Calculated properties

MoCl₅ on a Si(100)-(2×1) slab whose dimers each hold one NH₂ and one H, with all NH₂ on the same side of the row, coverage 0.85 per nm², intact by r²SCAN+rVV10 (remark: partly dissociated, with a bond stretched by over 18%; a bond of the surface opens) => min. d(Cl–Si), adsorbate Cl to surface Si 2.12 Å, min. d(Mo–H), adsorbate Mo to surface H 1.94 Å, min. d(H···Cl), H-bond with surface N-H as the donor 2.38 Å, maximum change in Mo–Cl bond length upon adsorption 0.540 Å
the reaction MoO2(acac)2(g) + 9 H2(g) → Mo(s) + 5 C2H4(g) + 6 H2O(g), acac: acetylacetonate by rev-vdW-DF2 (remark: this method missed its lab check, putting depositions too far uphill) => ΔE_rxn (electronic) 1.50 eV, reaction free energy ΔG(T = 200 °C, pi = 1 bar for each gas) 0.76 eV, reaction free energy ΔG(T = 300 °C, pi = 1 bar for each gas) 0.37 eV, reaction free energy ΔG(T = 400 °C, pi = 1 bar for each gas) 0.01 eV
layered hexagonal (held flat) GaN with Y on 8.33% of the cation sites, stress-free, one quasi-random Ga44Y4N48 cell by r²SCAN+rVV10 (remark: not checked against measurements) => a-axis lattice constant 3.364 Å, lattice parameter c 4.708 Å
clean Ru(0001), reaction Ru(tmm)(CO)3 → C7H5O3Ru* + H* (by C-H scission; Ru(tmm)(CO)3 = tricarbonyl(trimethylenemethane)ruthenium) at a full inhibitor layer of bis(dimethylamino)dimethylsilane (bound by SiMe2(NMe2)2 → SiC6H17N2* + ½ H2; 1.9 per nm²), 1.57 nm² cell, gas at 10 Pa by transition-state theory on rev-vdW-DF2//r²SCAN+rVV10 (remark: not checked against measurements; an unconfirmed saddle; assumes that the H is carried off; the inhibitors move aside, over an unknown barrier; with estimated vibrations) => log10 of the net rate per site in s⁻¹ at 150 °C, for this reaction in the absence of competing ones -8.5, log10 of the net rate per site in s⁻¹ at 250 °C, for this reaction in the absence of competing ones -7.1, log10 of the net rate per site in s⁻¹ at 350 °C, for this reaction in the absence of competing ones -6.2
antipolar orthorhombic Pbca ZrO₂ with cation fractions of 3.12% lutetium and 3.12% niobium, stress-free, one quasi-random Zr30LuNbO64 cell by DFT-PBEsol (remark: not checked against measurements) => relative energy with respect to the ferroelectric Pca2_1 phase -11.4 meV per formula unit
W(110)/Cu(111) (bcc/fcc) contact with an interlayer of 7 O atoms per nm², listed from the bottom up, matched at 14:18 surface cells, strained by up to 1.3%, each crystal's close-packed rows turned from the last one's by 6° by PBEsol + SOC + Landauer transport (remark: the same calculation in r2SCAN missed its lab check on sharp joins of pure metals; an idealized interface) => resistance–area product (RA) 1.90 fΩ m², mean reflection coefficient for electrons arriving from the bottom W layer 55.8 %, average electron reflection coefficient, incident from the top Cu 70.3 %, Landauer conductance divided by cross-sectional area 0.3316 ×10¹⁵ S/m²
epitaxial Co film lattice-matched in plane to bare cubic TaN(100) by rev-vdW-DF2 (remark: the same calculation in r2SCAN+rVV10 missed its lab check on wetting; depends on the slab's thickness, as the crystal is unstable; a layer relaxed to another structure in this method; includes a change of the substrate itself; a soft, vacancy-free slab, unlike the real crystal; the slab's layers can slide, which moves energies by 0.2 eV) => film growth energy per atom for ML 1 with unstrained bulk metal as the reference (negative sign = wetting) 0.84 eV, per-atom energy of added monolayer 2 with the unstrained bulk metal as zero -0.02 eV, formation energy of the first monolayer per unit area, from the bulk metal and the bare substrate 1.41 J m⁻², −E_ads per atom for the first monolayer, relative to free atoms (positive = bound) 4.33 eV
gallium monoarsenide, O(As), charge 0, spin 1/2, about C3v symmetry, nucleus: O with 3 Ga at 2.01 Å, part of the defect, 3.03 Å from the atom with the most spin by DFT-HSE06 (remark: this charge is never the stable one) => isotropic ¹⁷O hyperfine constant A_iso -141 MHz, ¹⁷O axial hyperfine parameter b with A∥ = a + 2b -5.96 MHz, ¹⁷O NQCC 7.10 MHz, electric field gradient asymmetry parameter 0.00, ∫(ρ↑ − ρ↓) dV over the atom's Voronoi cell 0.086 electrons, s-orbital spin population in the atom's PAW sphere 0.015 electrons
Sn adatom on a free-standing 1T-HfS₂ monolayer with a nearest-neighbour S divacancy across the layer, one vacancy in the top and one in the bottom face, where it lands, in a periodic sheet of 46 atoms by r²SCAN+rVV10 (remark: the spin state depends on the k-mesh) => E_HOMO vs. vacuum level on the side with the atom -5.05 eV, E_LUMO vs. vacuum level on the side with the atom -4.95 eV
electron-attachment-induced fragmentation of vapor-phase InHF into InF⁻ and neutral H by ωB97M-V//ωB97X-D3(BJ) (remark: not checked against measurements) => 0 K thermochemical limit for the reaction 0.53 eV
gas-phase dissociation InH2(OEt)⁻ → InH(OEt)⁻ + H by ωB97M-V//ωB97X-D3(BJ) (remark: not checked against measurements) => energy of dissociation at 0 K 1.81 eV
the gas-phase dissociative electron attachment e⁻ + SiOBr → SiO + Br⁻ by ωB97M-V//ωB97X-D3(BJ) (remark: not checked against measurements) => 0 K thermochemical limit for the reaction -2.19 eV